{"compound": "initially clean Ge(100)-p(2×2) (asymmetric dimers) with 0.8 O/nm² added", "system": "recoil ejection of Ge from the surface, surface-normal outward recoil, Ge with 2 Ge-Ge / 1 Ge-O bonds to the surface, 0.07 Å below the topmost atom, lateral cell 1.28 nm², 0 K", "method": "r2SCAN molecular dynamics", "remark": "not checked against measurements", "estimated outward kinetic energy E_k retained by GeO after ejection by a recoil of 6.258 eV [eV]": 0.14, "estimated outward kinetic energy E_k retained by GeO after ejection by a recoil of 7.931 eV [eV]": 0.96, "estimated outward kinetic energy E_k retained by GeO after ejection by a recoil of 8.367 eV [eV]": 0.78}